{"compound": "C8H6Cl4", "space_group": "P-1", "method": "r²SCAN+D3(BJ)", "remark": "doubtful", "CBM effective mass [m₀]": 2.43}